Crystal & System & Method & Remark & Result \\
\hline
a-InGaZnO (In:Ga:Zn = 1:2:1) & Ga atom (with a share of the trapped electrons; neighbours O at 1.89, 1.93 and 1.96 Å; nearest metal Ga at 2.44 Å; 1.55 Å from the defect) at an O vacancy (charge 0; the missing O was bonded to 2 Ga and 1 Zn; nearest metals Ga at 1.6 Å, Ga at 1.9 Å, Zn at 2.6 Å, Ga at 3.0 Å and Ga at 3.1 Å) & LAK on r2SCAN geometries & such values missed their lab check; a learned potential made the glass; the sign means little, as η is near 1 & quadrupole coupling C_Q of ⁷¹Ga -22.1 MHz; field-gradient asymmetry η 0.84 \\
amorphous In-Ga-O with In:Ga = 1:5 & Ga atom (bonded to 5 O; 2.48 Å from the defect) at interstitial H (charge -1; as a hydroxyl; nearest metals Ga at 2.5 Å, Ga at 2.5 Å, Ga at 2.6 Å, Ga at 2.6 Å and Ga at 2.9 Å) & HSE06 on r2SCAN geometries & such values missed their lab check; a learned potential made the glass; metals trap two of the electrons, and in HSE06 such forms are almost never as stable as charge +1; includes a lasting rearrangement of the glass & quadrupole coupling C_Q of ⁷¹Ga -22.2 MHz \\
amorphous Ga-Zn-O with Ga:Zn = 5:1 & Ga atom (bonded to 5 O; 3.81 Å from the defect) at an O vacancy with one H 2.4 Å away (charge -1; as H on metal; the missing O was bonded to 3 Ga; the metals nearest to the vacant site are Ga at 1.5 Å, Ga at 1.7 Å, Ga at 2.1 Å, Ga at 3.1 Å and Zn at 3.4 Å) & HSE06 on r2SCAN geometries & such values missed their lab check; a learned potential made the glass; metals trap two of the electrons & quadrupole coupling C_Q of ⁷¹Ga -20.2 MHz \\
a-InGaZnO (In:Ga:Zn = 1:3:2) & Ga atom (bonded to 5 O; 3.29 Å from the defect) at interstitial H (charge -1; as H on metal; nearest metals In at 1.9 Å, Ga at 1.9 Å, Zn at 2.0 Å, Ga at 3.1 Å and Ga at 3.3 Å) & HSE06 on r2SCAN geometries & such values missed their lab check; a learned potential made the glass; usually not the lowest form at this charge & quadrupole coupling C_Q of ⁷¹Ga 21.3 MHz \\
amorphous InGaZnO$_{4}$ (a-InGaZnO$_{4}$) & Ga atom (bonded to 4 O; 3.90 Å from the defect) at an O vacancy with one H 2.7 Å away (charge -1; as H on metal; the missing O was bonded to 1 In and 2 Zn; the metals nearest to the vacant site are Zn at 1.2 Å, Zn at 1.8 Å, In at 2.3 Å, Ga at 2.9 Å and Ga at 2.9 Å) & HSE06 on r2SCAN geometries & such values missed their lab check; a learned potential made the glass; metals trap two of the electrons, and in HSE06 such forms are almost never as stable as charge +1 & quadrupole coupling C_Q of ⁷¹Ga 11.9 MHz \\
amorphous In-Ga oxide (In:Ga = 1:2) & Ga atom (bonded to 4 O at 1.78 to 1.84 Å), defect-free, quenched sample 7 & LAK on r2SCAN geometries & such values missed their lab check; a learned potential made the glass & quadrupole coupling C_Q of ⁷¹Ga 9.9 MHz \\
amorphous Ga-Zn oxide (Ga:Zn = 1:1) & Ga atom (bonded to 4 O; 3.59 Å from the defect) at interstitial H (charge -1; as H on metal; nearest metals Ga at 1.6 Å, Zn at 1.7 Å, Zn at 2.7 Å, Ga at 2.7 Å and Ga at 3.2 Å) & r2SCAN & such values missed their lab check; a learned potential made the glass; usually not the lowest form at this charge; includes a lasting rearrangement of the glass & quadrupole coupling C_Q of ⁷¹Ga -18.7 MHz; field-gradient asymmetry η 0.67 \\
amorphous In-Ga-Zn oxide (In:Ga:Zn = 1:3:6) & Ga atom (with a share of the trapped electrons; neighbours O at 1.90, 1.94 and 1.99 Å; nearest metal Zn at 2.47 Å; 1.79 Å from the defect) at an O vacancy holding one H (charge -1; as H on metal; the missing O was bonded to 1 Ga and 3 Zn; nearest metals Zn at 1.7 Å, Ga at 1.8 Å, Zn at 2.1 Å, Zn at 2.1 Å and Ga at 3.4 Å) & LAK on r2SCAN geometries & such values missed their lab check; a learned potential made the glass; it may ionize in a larger cell; metals trap two of the electrons, and in HSE06 such forms are almost never as stable as charge +1 & quadrupole coupling C_Q of ⁷¹Ga -24.7 MHz; field-gradient asymmetry η 0.53 \\
amorphous In-Ga-O with In:Ga = 1:1 & Ga atom (bonded to 4 O at 1.80 to 1.90 Å), melt-quench model no. 6, without defects & LAK on r2SCAN geometries & such values missed their lab check; a learned potential made the glass & quadrupole coupling C_Q of ⁷¹Ga -23.6 MHz \\
amorphous Ga2O3 & Ga atom (bonded to 5 O at 1.84 to 2.24 Å), defect-free, quenched sample 5 & LAK on r2SCAN geometries & such values missed their lab check; a learned potential made the glass & quadrupole coupling C_Q of ⁷¹Ga -19.1 MHz \\
amorphous Ga-Zn-O with Ga:Zn = 1:2 & Ga atom (with a share of the trapped electrons; neighbours O at 1.83, 1.85 and 1.88 Å; nearest metal Zn at 2.70 Å; 1.62 Å from the defect) at an O vacancy (charge 0; the missing O was bonded to 1 Ga and 2 Zn; nearest metals Zn at 1.6 Å, Zn at 1.6 Å, Ga at 1.6 Å, Zn at 3.3 Å and Zn at 3.4 Å) & r2SCAN & such values missed their lab check; a learned potential made the glass; the sign means little, as η is near 1 & quadrupole coupling C_Q of ⁷¹Ga 5.5 MHz; field-gradient asymmetry η 0.95 \\
a-InGaZnO (In:Ga:Zn = 1:4:1) & Ga atom (bonded to 5 O at 1.82 to 2.14 Å), melt-quench model no. 5, without defects & r2SCAN with semicore states & such values missed their lab check; a learned potential made the glass & quadrupole coupling C_Q of ⁷¹Ga -15.1 MHz \\
amorphous Ga-Zn-O with Ga:Zn = 1:5 & Ga atom (neighbours O at 1.83, 1.85 and 1.90 Å; H at 1.65 Å; nearest metal Ga at 3.09 Å; 1.65 Å from the defect) at an O vacancy holding one H (charge +1; as H on metal; the missing O was bonded to 1 Ga and 2 Zn; nearest metals Ga at 1.8 Å, Zn at 1.9 Å, Zn at 2.4 Å, Zn at 3.3 Å and Zn at 3.6 Å) & LAK on r2SCAN geometries & such values missed their lab check; a learned potential made the glass & quadrupole coupling C_Q of ⁷¹Ga -7.7 MHz; field-gradient asymmetry η 0.81 \\
amorphous Ga-Zn-O with Ga:Zn = 2:1 & Ga atom (bonded to 4 O at 1.84 to 1.95 Å), melt-quench model no. 8, without defects & LAK on r2SCAN geometries & such values missed their lab check; a learned potential made the glass & quadrupole coupling C_Q of ⁷¹Ga 15.8 MHz \\
amorphous In-Ga-Zn oxide (In:Ga:Zn = 3:2:1) & Ga atom (bonded to 5 O; 3.36 Å from the defect) at interstitial H (charge -1; as H on metal; nearest metals In at 1.8 Å, In at 1.9 Å, Ga at 2.9 Å, Ga at 3.0 Å and Ga at 3.1 Å) & LAK on r2SCAN geometries & such values missed their lab check; a learned potential made the glass; usually not the lowest form at this charge; includes a lasting rearrangement of the glass & quadrupole coupling C_Q of ⁷¹Ga 5.1 MHz \\
a-InGaZnO (In:Ga:Zn = 4:1:1) & Ga atom (bonded to 4 O; 3.49 Å from the defect) at interstitial H (charge -1; as a hydroxyl; nearest metals Zn at 2.3 Å, In at 2.6 Å, In at 2.6 Å, Zn at 2.9 Å and In at 3.0 Å) & r2SCAN & such values missed their lab check; a learned potential made the glass; it may ionize in a larger cell; metals trap two of the electrons, and in HSE06 such forms are almost never as stable as charge +1 & quadrupole coupling C_Q of ⁷¹Ga -5.8 MHz; field-gradient asymmetry η 0.89 \\